DD-PBE0 on HSE06 geometries gives aluminum-site hafnium paired with aluminum-site gallium (Hf(Al)–Ga(Al)) in α-Al2O3 (#167) (charge 0, spin 1/2, about C3 symmetry, nucleus: Al with 6 O at 1.84 to 1.99 Å, 3.37 Å from the atom with the most spin, mean of 3 alike) (remark: this charge is never the stable one) a quadrupole coupling eQVzz/h of ²⁷Al of -3.07 MHz and a net spin on the atom (in its Voronoi cell) of 0.001 electrons.

DD-PBE0 on HSE06 geometries gives aluminum-site calcium (Ca(Al)) in 2H-AlN (charge 0, spin 1/2, about Cs symmetry, nucleus: Al with 4 N at 1.87 to 1.90 Å, 4.53 Å from the atom with the most spin, mean of 2 alike) a quadrupole coupling eQVzz/h of ²⁷Al of -2.70 MHz and a net spin on the atom (in its Voronoi cell) of 0.005 electrons.